First-principles data

- reaction NH$_3$* + F* → NH$_2$* + HF* on the Ir(100) surface: rev-vdW-DF2 nitrogen-hydrogen distance in the activated complex (bond being broken) 1.51 angstrom, H-F separation at the saddle point for the nascent bond 1.04 angstrom, abs(ν$_{imag}$) at the TS, rigid slab 306 1/cm, Bader charge on the adsorbate in the transition state (net) -0.37 e, ZPE(TS) − ZPE(reactant state) -0.12 eV